Computed values

Task: estimate the HSE06 result for Ni substituting for Ti at the TiSi(101)/Si(001) interface (sheet concentration of 1.69×10¹⁴ atoms/cm²) (remark: another sort of site lies lower; a lone dopant may differ; an idealized interface; the same calculation in r2SCAN failed its lab check).
Answer: ΔE (main interface site → interfacial interstitial site) -1.74 eV, relative energy when substituting for Ti in the first TiSi atomic layer (main interface site = 0) 0.00 eV, energy for Ti-site substitution in the second TiSi atomic layer with respect to the main interfacial site 0.11 eV and E(Ti site, bulk TiSi) − E(main interface site) 0.22 eV

Task: estimate the r2SCAN result for Si→Sb substitution at the HfSi2(010)/Si(001) junction interface (sheet concentration of 1.69×10¹⁴ atoms/cm²) (remark: the contact is strongly strained; an idealized interface; this method failed its lab check).
Answer: energy to move the dopant from the main interface site to the Si site in the third atomic layer of HfSi2 0.23 eV and E(Si site, bulk HfSi2) − E(main interface site) -0.14 eV

Task: estimate the r2SCAN result for Si→C substitution at the PdSi(001)/Si(111) junction interface (sheet concentration of 1.3×10¹⁴ atoms/cm²) (remark: another sort of site lies lower; an idealized interface; this method failed its lab check).
Answer: ΔE vs. main interface site (Si site, Si interior) 0.46 eV, energy at the substitutional site in the sixth Si atomic layer relative to the main interface site 0.44 eV, E(Si site, 3rd atomic layer of Si) − E(main interface site) 0.17 eV, relative energy (Si site in the 2nd Si atomic layer vs. main interface site) 0.00 eV, relative energy when substituting for Si in the first Si atomic layer (main interface site = 0) 0.11 eV and energy for Pd-site substitution in the second PdSi atomic layer with respect to the main interfacial site -0.13 eV

Task: estimate the r2SCAN result for interfacial Ge_Si in the graded model of SiO2 on Si(111) (sheet concentration of 1.95×10¹⁴ atoms/cm²) (remark: energies inside the oxide are probably several eV too high; an idealized interface; this method failed its lab check).
Answer: ΔE vs. main interface site (Si site, Si interior) 0.04 eV, energy at the substitutional site in the sixth Si atomic layer relative to the main interface site 0.04 eV, E(Si site, 3rd atomic layer of Si) − E(main interface site) 0.00 eV, relative energy when substituting for Si in the first Si atomic layer (main interface site = 0) 0.79 eV, relative energy (Si site in the 2nd Si atomic layer vs. main interface site) 0.03 eV and E(Si site, bulk SiO2) − E(main interface site) 3.89 eV